Computed values

| Compound | Symmetry | Method | Remark | Highest zone-center phonon frequency [cm⁻¹] |
|---|---|---|---|---|
| SrCaIBr3 | P21/c | r2SCAN+rVV10 | without LO-TO splitting | 199 |
| yttrium sesquichloride | C2/m | r2SCAN+rVV10 | without LO-TO splitting | 267 |
| ZnSb2 | P43212 | r2SCAN+rVV10 | without LO-TO splitting | 198 |
| Nd3CuSnS7 | P63 | r2SCAN meta-GGA | without LO-TO splitting | 384 |
| LuAlF6 | C2/m | r2SCAN meta-GGA | without LO-TO splitting | 661 |
| Ge23Si4 | Fd-3m | r2SCAN+rVV10 | without LO-TO splitting | 401 |
| BiPaO4 | P4/mmm | r2SCAN meta-GGA | without LO-TO splitting | 584 |
| AgBiS2 | R-3m | r2SCAN+rVV10 | without LO-TO splitting | 258 |
| CsKLiGaF6 | P4/nmm | r2SCAN meta-GGA | without LO-TO splitting | 536 |
| barium bromochloride | F-43m | r2SCAN+rVV10 | without LO-TO splitting | 138 |
| Hf3GeO8 | P2/c | r2SCAN meta-GGA | without LO-TO splitting | 768 |
| BaGa2SiS6 | P1 | r2SCAN+rVV10 | without LO-TO splitting | 541 |
| AgSiP | R3m | HSE06 hybrid DFT | without LO-TO splitting | 527 |
| cesium tin trichloride | R3m | r2SCAN+rVV10 | without LO-TO splitting | 116 |
| BaPb2P2 | P-3m1 | r2SCAN+rVV10 | without LO-TO splitting | 280 |
| fluorite-type strontium bromide | - | r2SCAN+rVV10 | without LO-TO splitting | 119 |
| SbO(PO4) | C2/c | r2SCAN+rVV10 | without LO-TO splitting | 1121 |
| titanium oxydifluoride | P2/m | r2SCAN meta-GGA | without LO-TO splitting | 947 |
| LiBeAlF6 | P1 | r2SCAN meta-GGA | without LO-TO splitting | 976 |
| sodium magnesium phosphate | I-4 | r2SCAN+rVV10 | without LO-TO splitting | 1039 |
| tantala | Cmmm | r2SCAN+rVV10 | without LO-TO splitting | 867 |
| NaAlSe2 | I-42d | r2SCAN meta-GGA | without LO-TO splitting | 381 |
| bismuthinite (Bi2S3) | Pnma | r2SCAN+rVV10 | without LO-TO splitting | 305 |
| Li2ZnF4 | Cmmm | r2SCAN meta-GGA | without LO-TO splitting | 508 |